First-principles data

compound	symmetry	case	method	remark	surface energy γ [J m⁻²]
ordered Cd₀.₅Hg₀.₅Te	Pmc2₁, No. 26	(110) facet, 11.9 Å film	SevenNet-0 (machine-learned potential)	-	0.11
B1 indium nitride	-	(001) facet, 4.6 Å film	WC	doubtful: it includes the strain energy of another functional's geometry	0.92
ordered CdS₀.₅Se₀.₅	Pmn2₁, No. 31	(100) facet, 8.4 Å film	r²SCAN	-	0.39
HfWN₂	P-6m2, No. 187	(11-20) facet, 4.4 Å film	GGA-PBE	-	2.47
β-mercury sulfide	-	(110) facet, 16.7 Å film	GGA-PBEsol	-	0.25
PbSiGe₂	R3m, No. 160	(11-20) facet, 8.5 Å film	PET-OMat-S (machine-learned potential)	-	0.54
fluorite-type strontium chloride	Fm-3m, No. 225	(110) facet, 7.3 Å film	SCAN	doubtful: it includes the strain energy of another functional's geometry	0.36
ZrN (zirconium nitride)	P6₃/mmc, No. 194	(10-10) facet, 8.3 Å film	PET-MAD-S 1.6 (machine-learned potential)	-	2.26
LuAl₃	P6₃/mmc, No. 194	(0001) facet, 6.9 Å film	DFT-LDA	doubtful: it includes the strain energy of another functional's geometry	1.37
rock-salt ScN	Fm-3m	(110) surface, 16.0 Å film	r²SCAN+rVV10	doubtful: it includes the strain energy of another functional's geometry	3.20
In₂GaSb₃	P3m1, No. 156	(11-20) facet, 9.0 Å film	GGA-PBE	doubtful: it includes the strain energy of another functional's geometry	0.37
TiMoN	Imma, No. 74	(100) facet, 6.2 Å film	r²SCAN	-	2.14
CaCo₂As₂	I4/mmm, No. 139	(101) facet, 7.5 Å film	MACE-MPA-0 (machine-learned potential)	-	0.95
Ag2CoSn	F-43m	(110) surface, 9.0 Å film	PET-OMat-S (machine-learned potential)	-	0.69
Li₂CaSiO₄ (lithium calcium silicate)	I-42m, No. 121	(100) facet, 5.0 Å film	MACE-MPA-0 (machine-learned potential)	-	0.94
NaMoO₂	R-3m, No. 166	(11-20) facet, 7.1 Å film	DFT-LDA	doubtful: it includes the strain energy of another functional's geometry	1.68
epsilon-Ag₃Sn	-	(100) facet, 7.2 Å film	GGA-PBEsol	-	0.79
rock-salt yttrium nitride	Fm-3m, No. 225	(001) facet, 7.3 Å film	GGA-PBE	doubtful: it includes the strain energy of another functional's geometry	0.97
L10 iron platinum	-	(110) facet, 7.6 Å film	GGA-PBEsol	-	2.57
LuNi₄P₂	P4₂/mnm, No. 136	(001) facet, 7.1 Å film	GGA-PBE	doubtful: it includes the strain energy of another functional's geometry	1.83
δ-WN	P-6m2	(11-20) surface, 7.2 Å film	MACE-MPA-0 (machine-learned potential)	-	2.19
Pb₄C₃Ge	P3m1, No. 156	(11-20) facet, 9.8 Å film	PW91	doubtful: it includes the strain energy of another functional's geometry	0.55
B20 manganese monosilicide	-	(001) facet, 6.7 Å film	GGA-PBEsol	-	2.45
RuPt	Pmn21	(100) surface, 5.4 Å film	PET-OMat-S (machine-learned potential)	-	2.42